DFT results

the gas-phase dissociative ionization e⁻ + SnEtCl3 → SnCl3⁺ + C2H5 + 2 e⁻ by PBE0-D3(BJ)//ωB97X-D3(BJ) (remark: not checked against measurements) => thermochemical threshold energy at 0 K 11.35 eV
gas-phase EI fragmentation GaCl$_{3}$(NH$_{3}$) + e⁻ → [GaCl$_{2}$(NH$_{3}$)]⁺ + Cl + 2e⁻ by ωB97M-V//ωB97X-D3(BJ) (remark: not checked against measurements) => thermochemical threshold energy at 0 K 11.13 eV
gas-phase DI process e⁻ + Fe(CO)$_{3}$ → 2e⁻ + Fe(CO)$_{2}$⁺ + CO by r²SCAN-D4//ωB97X-D3(BJ) (remark: not checked against measurements) => thermochemical threshold energy at 0 K 8.82 eV
gas-phase dissociative ionization e⁻ + Mo(CO)3(PMe3) → Mo(CO)2(PMe3)⁺ + CO + 2 e⁻ by r²SCAN-D4//ωB97X-D3(BJ) (remark: not checked against measurements) => thermochemical threshold energy at 0 K 8.70 eV
the gas-phase dissociative electron attachment e⁻ + ReI5 → ReI4⁻ + I by ωB97M-V//ωB97X-D3(BJ) (remark: not checked against measurements; far from the other functionals) => thermochemical threshold energy at 0 K -2.47 eV
the gas-phase dissociative electron attachment e⁻ + AlH(vinyl) → Al(vinyl)⁻ + H by ωB97M-V//ωB97X-D3(BJ) (remark: not checked against measurements) => thermochemical threshold energy at 0 K 1.83 eV
gas-phase dissociative electron attachment e⁻ + LaCl3(OMe2) → LaCl2(OMe2)⁻ + Cl by B2GP-PLYP-D3(BJ)//ωB97X-D3(BJ) (remark: not checked against measurements) => thermochemical threshold energy at 0 K 4.92 eV
gas-phase dissociative ionization e⁻ + Zr(CH2tBu)Cl3 → Zr(CH2tBu)Cl2⁺ (rearranged) + Cl + 2 e⁻ by r²SCAN-D4//ωB97X-D3(BJ) (remark: not checked against measurements) => thermochemical threshold energy at 0 K 11.35 eV
gas-phase dissociative ionization e⁻ + AsMe2(iPr) → AsMe(iPr) + CH3⁺ + 2 e⁻ by ωB97M-V//ωB97X-D3(BJ) (remark: not checked against measurements) => thermochemical threshold energy at 0 K 12.52 eV
gas-phase dissociative electron attachment e⁻ + AlH2(NHMe) → AlH(NHMe) + H⁻ by B2GP-PLYP-D3(BJ)//ωB97X-D3(BJ) (remark: not checked against measurements) => thermochemical threshold energy at 0 K 3.06 eV
the gas-phase dissociative ionization e⁻ + TaPhF4 → TaPhF3 + F⁺ + 2 e⁻ by PBE0-D3(BJ)//ωB97X-D3(BJ) (remark: not checked against measurements) => thermochemical threshold energy at 0 K 23.43 eV
gas-phase dissociative ionization e⁻ + Mo(MeCp)(CO)2(NO) → Mo(CO)2(NO)⁺ + MeCp + 2 e⁻ by ωB97M-V//ωB97X-D3(BJ) (remark: not checked against measurements) => thermochemical threshold energy at 0 K 11.65 eV
reaction MgS(g) + e⁻ → Mg⁺(g) + S⁻(g) + e⁻ by CCSD(T)//ωB97X-D3(BJ) (remark: not checked against measurements) => thermochemical threshold energy at 0 K 7.69 eV
gas-phase ion-pair formation e⁻ + As(tBu) → As⁻ + tBu⁺ + e⁻ by PBE0-D3(BJ)//ωB97X-D3(BJ) (remark: not checked against measurements) => thermochemical threshold energy at 0 K 7.99 eV
gas-phase dissociative electron attachment e⁻ + AcOEt → OAc + C2H5⁻, parent molecule: ethyl acetate by r²SCAN-D4//ωB97X-D3(BJ) (remark: not checked against measurements) => thermochemical threshold energy at 0 K 3.68 eV
gas-phase dissociative ionization e⁻ + TeMe(SH) → Te(SH) + CH3⁺ + 2 e⁻ by r²SCAN-D4//ωB97X-D3(BJ) (remark: not checked against measurements) => thermochemical threshold energy at 0 K 12.10 eV
gas-phase EI fragmentation Si(SiH$_{3}$)F$_{2}$ + e⁻ → [Si(SiH$_{3}$)F]⁺ + F + 2e⁻ by CCSD(T)//ωB97X-D3(BJ) (remark: not checked against measurements) => thermochemical threshold energy at 0 K 13.66 eV
dissociative electron capture by gaseous ZrH$_{3}$(SH) to give ZrH$_{2}$(SH) + H⁻ by PBE0-D3(BJ)//ωB97X-D3(BJ) (remark: not checked against measurements) => thermochemical threshold energy at 0 K 2.33 eV
the gas-phase ion-pair formation e⁻ + GaMeEt → GaEt⁺ + CH3⁻ + e⁻ by CCSD(T)//ωB97X-D3(BJ) (remark: not checked against measurements) => thermochemical threshold energy at 0 K 8.84 eV
SnCl$_{2}$⁻/SnCl$_{2}$(py) DEA channel (gas phase, intact pyridine as the neutral fragment), py: pyridine by B2GP-PLYP-D3(BJ)//ωB97X-D3(BJ) (remark: not checked against measurements) => thermochemical threshold energy at 0 K -0.49 eV
gas-phase dissociative electron attachment e⁻ + Sn(iPr) → Sn + iPr⁻ by ωB97M-V//ωB97X-D3(BJ) (remark: not checked against measurements; an atom's spin-orbit lowering may be too small) => thermochemical threshold energy at 0 K 2.13 eV
dissociative attachment of a free electron to an isolated IO molecule to form O⁻ and I by CCSD(T)//ωB97X-D3(BJ) (remark: not checked against measurements) => thermochemical threshold energy at 0 K 0.83 eV
breakup of a free Zn(OAc) molecule into atomic zinc and OAc⁻ on electron capture by CCSD(T)//ωB97X-D3(BJ) (remark: not checked against measurements) => thermochemical threshold energy at 0 K -1.01 eV
gas-phase negative ion formation via e⁻ + SiF$_{2}$Br → SiFBr⁻ + F by PBE0-D3(BJ)//ωB97X-D3(BJ) (remark: not checked against measurements) => thermochemical threshold energy at 0 K 3.54 eV